Simulation summary

crystal; case; functional; remark; thermochemical threshold energy at 0 K [eV]
gas-phase dissociative ionization e⁻ + GeMe2(tBu) → GeMe2 + tBu⁺ + 2 e⁻; -; B2GP-PLYP-D3(BJ)//ωB97X-D3(BJ); "not checked against measurements; a structure keeps a stray imaginary mode"; 8.48
gas-phase dissociative ionization e⁻ + GeH2Et → GeH2⁺ (as loosely held pieces) + C2H5 + 2 e⁻; -; r2SCAN-D4//ωB97X-D3(BJ); not checked against measurements; 10.91
the gas-phase ion-pair formation e⁻ + IrH2F2 → IrHF2⁺ + H⁻ + e⁻; -; CCSD(T)//ωB97X-D3(BJ); not checked against measurements; 12.28
gas-phase ion-pair formation e⁻ + InMe(dmp) → InMe⁻ + dmp⁺ (rearranged) + e⁻; dmp: 3-dimethylaminopropyl; PBE0-D3(BJ)//ωB97X-D3(BJ); not checked against measurements; 6.31
gas-phase ion-pair formation e⁻ + Mo(NtBu)2Me → Mo(NtBu)Me⁻ + NtBu⁺ (rearranged) + e⁻; -; PBE0-D3(BJ)//ωB97X-D3(BJ); not checked against measurements; 9.88
the gas-phase dissociative ionization e⁻ + IF6 → IF5⁺ + F + 2 e⁻; -; r2SCAN-D4//ωB97X-D3(BJ); not checked against measurements; 13.78
the gas-phase dissociative electron attachment e⁻ + AlI3 → AlI2 + I⁻; -; r2SCAN-D4//ωB97X-D3(BJ); not checked against measurements; 0.24
gas-phase electron-impact dissociative ionization Ag(allyl) + e⁻ → Ag⁺ + allyl + 2e⁻; -; CCSD(T)//ωB97X-D3(BJ); not checked against measurements; 8.88
the gas-phase dissociative electron attachment e⁻ + MoO2Cl(OiPr) → MoO2Cl + OiPr⁻; -; r2SCAN-D4//ωB97X-D3(BJ); not checked against measurements; 2.65
gas-phase dissociative electron attachment e⁻ + TeH(iPr) → Te(iPr) + H⁻; -; ωB97M-V//ωB97X-D3(BJ); "not checked against measurements; a structure keeps a stray imaginary mode"; 1.92
dissociative electron attachment to gas-phase TeHCl yielding Cl⁻ and TeH; -; CCSD(T)//ωB97X-D3(BJ); not checked against measurements; -1.08
reaction C6F12O(g) + e⁻ → CF3CFC(O)CF2CF3⁺(g, rearranged) + CF3(g) + 2e⁻; parent molecule: perfluoro(2-methyl-3-pentanone); PBE0-D3(BJ)//ωB97X-D3(BJ); -; 12.82
gas-phase dissociative ionization e⁻ + WO(OMe) → WO + OCH3⁺ (rearranged) + 2 e⁻; -; PBE0-D3(BJ)//ωB97X-D3(BJ); "not checked against measurements; a ground state's spin is unsure"; 11.86
gas-phase dissociative ionization e⁻ + BMe(NEt2) → BMe⁺ + NEt2 + 2 e⁻; -; CCSD(T)//ωB97X-D3(BJ); not checked against measurements; 12.89
gas-phase dissociative ionization e⁻ + Al(C5Me5)Me → Al(C5Me5) + CH3⁺ + 2 e⁻; -; B2GP-PLYP-D3(BJ)//ωB97X-D3(BJ); not checked against measurements; 10.82
gas-phase reaction e + H2Se → SeH + H⁺ + 2e; -; CCSD(T)//ωB97X-D3(BJ); not checked against measurements; 16.90
gas-phase dissociative electron attachment e⁻ + HMe-amd → CH3NHCNCH3⁻ + CH3; parent molecule: N,N'-dimethylacetamidine; B2GP-PLYP-D3(BJ)//ωB97X-D3(BJ); not checked against measurements; 2.92
the gas-phase dissociative electron attachment e⁻ + SnMe3(CH2Ph) → SnMe2(CH2Ph) + CH3⁻; -; r2SCAN-D4//ωB97X-D3(BJ); not checked against measurements; 2.75
reaction SnCl(OH)2(g) + e⁻ → Sn(OH)2⁺(g) + Cl(g) + 2e⁻; -; B2GP-PLYP-D3(BJ)//ωB97X-D3(BJ); not checked against measurements; 11.22
gas-phase dissociative electron attachment e⁻ + PhNO2 → C6H4NO2 (SMILES O=[N+]([O-])c1[c]cccc1) + H⁻; parent molecule: nitrobenzene; PBE0-D3(BJ)//ωB97X-D3(BJ); not checked against measurements; 4.19
gas-phase ion-pair formation e⁻ + Ta(NEt)F3 → Ta(NEt)F2⁺ + F⁻ + e⁻; -; PBE0-D3(BJ)//ωB97X-D3(BJ); not checked against measurements; 11.06
gas-phase dissociative ionization e⁻ + Ir(Me-amd)(CO)2 → Ir(Me-amd)(CO) + CO⁺ + 2 e⁻; Me-amd: N,N'-dimethylacetamidinato; ωB97M-V//ωB97X-D3(BJ); not checked against measurements; 16.92
gas-phase dissociative ionization e⁻ + Al(CH2tBu)Cl2 → Al(CH2tBu)Cl + Cl⁺ + 2 e⁻; -; B2GP-PLYP-D3(BJ)//ωB97X-D3(BJ); not checked against measurements; 17.91
the gas-phase dissociative ionization e⁻ + TiF(NH3) → Ti(NH3)⁺ + F + 2 e⁻; -; CCSD(T)//ωB97X-D3(BJ); "not checked against measurements; a ground state's spin is unsure"; 11.47